- Nb substituting for Ta in amorphous Ta50Si20N30, mean over sites: RPBE on r2SCAN geometries (remark: not checked against measurements; a learned potential made the glass; sites were chosen for an easy hop of the host's atom) E_bind to an adjacent Ta vacancy (> 0 for attraction) 0.00 eV, jump barrier into an adjacent tantalum vacancy 1.50 eV, ΔQ relative to Ta self-diffusion (ΔEm − Eb, vacancy mechanism, Eb > 0 for attraction) -0.11 eV